First-principles data

| Crystal | Space group | System | Method | Calculated band gap Eg [eV] |
|---|---|---|---|---|
| MgPd2Sc3 | P4/mmm | same cell size and shape as Sc3Pd2Zn | PBEsol | 0.00 |